Simulation summary

HSE06 hybrid DFT run on monoclinic AgAl2S3I in Cm finished: calculated electronic band gap = 2.87 eV
HSE12s run on Hf3Ag in P4/mmm finished: average volume per atom = 21.4 Å³ per atom
r2SCAN meta-GGA run on Fe2CoPtNi2 in P4mm, -0.8% biaxial strain in the (110) plane finished: electronic DOS in a window of about ±0.2 eV centered on the Fermi energy = 0.804 states/eV per atom, spin polarization P close to the Fermi level = -64.06 %, largest on-site spin moment = 3.049 Bohr magnetons, strain energy = 0.849 meV/atom, ⟨σ_∥⟩ (tension positive) = -1.238 GPa
DFT (PBEsol) run on GaAlAsSb in Pmc21, -0.5% biaxial strain in the (100) plane (remark: without LO-TO splitting) finished: maximum zone-center phonon frequency (no LO-TO splitting) = 352 cm^-1
DFT-LDA run on orthorhombic BaAuAs2 in Cmcm finished: electronic DOS in a window of about ±0.2 eV centered on the Fermi energy = 0.370 states/eV per atom
rVV10 run on monoclinic Al2TeS4 in C2/m finished: directionally averaged hole effective mass (harmonic mean) = 0.958 m_e, VRH shear modulus G = 13.27 GPa, Hill Young's modulus E_H = 33.05 GPa, isotropic Poisson ratio (VRH) = 0.245
PET-OMat-S (machine-learned potential) run on tetragonal Sn4PbTe5 in I4 (remark: without LO-TO splitting) finished: maximum zone-center phonon frequency (no LO-TO splitting) = 100 cm^-1
DD-RSH-CAM run on rhombohedral CaZn3SeTe3 in R3m, P = 2 GPa finished: calculated minimum direct energy gap = 2.921 eV
r2SCAN meta-GGA run on RuBiSe in P21/c (remark: without LO-TO splitting) finished: maximum zone-center phonon frequency (no LO-TO splitting) = 272 cm^-1
DFT (PBEsol) run on Mg2CdHgZn2Te6 in P2 finished: average volume per atom = 28.3 Å³ per atom
PET-OMat-S (machine-learned potential) run on rhombohedral MgZrN2 in R-3m, P = 5 GPa finished: average volume per atom = 11.3 Å³ per atom
HSE06 hybrid DFT run on GaAl3P2As2 in R3m finished: heat of formation = -0.62 eV per atom
SG4 run on MoRu3Al2 in P4/mmm, on the lattice of MoRu3Si2 finished: electronic DOS in a window of about ±0.2 eV centered on the Fermi energy = 0.670 states/eV per atom
DFT (PBEsol) run on orthorhombic strontium hafnate in Cmcm, under biaxial strain of -1.5% in the (001) plane finished: strain energy = 5.666 meV/atom, ⟨σ_∥⟩ (tension positive) = -4.645 GPa
HSE06 hybrid DFT run on rhombohedral Mg2Cu3As in R-3m finished: lowest zone-center optical phonon frequency (negative if imaginary) = 79.90 cm^-1
r2SCAN meta-GGA run on monoclinic Sn2HfGeN4 in Cm finished: lowest zone-center optical phonon frequency (negative if imaginary) = 86.47 cm^-1, average high-frequency dielectric constant = 8.598, long-wavelength refractive index n_∞ averaged over polarisation directions = 2.932
r2SCAN meta-GGA run on monoclinic Ba2N2H in C2/c, under biaxial strain of -2% in the (001) plane finished: electronic DOS in a window of about ±0.2 eV centered on the Fermi energy = 0.358 states/eV per atom, strain energy = 2.694 meV/atom, ⟨σ_∥⟩ (tension positive) = -1.206 GPa
r2SCAN meta-GGA run on tetragonal RbScO2 in P4/nmm (remark: without LO-TO splitting) finished: maximum zone-center phonon frequency (no LO-TO splitting) = 773 cm^-1
r2SCAN meta-GGA run on orthorhombic Al2GeO5 in Cmcm finished: CBM effective mass = 0.45 m_e
DFT (PBEsol) run on cubic SrCd in Pm-3m finished: calculated electronic band gap = 0.00 eV
r2SCAN+SOC run on cubic Sc6TaNbO2 in Fm-3m finished: calculated electronic band gap = 0.00 eV
r2SCAN meta-GGA run on trigonal TiNbCN in P-3m1 finished: heat of formation = -1.02 eV per atom
HSE06 hybrid DFT run on hexagonal HfZrCS in P63mc finished: calculated electronic band gap = 0.00 eV
HSE06 hybrid DFT run on tetragonal Ag2Cu3Zn in P4/mmm (remark: without LO-TO splitting) finished: maximum zone-center phonon frequency (no LO-TO splitting) = 198 cm^-1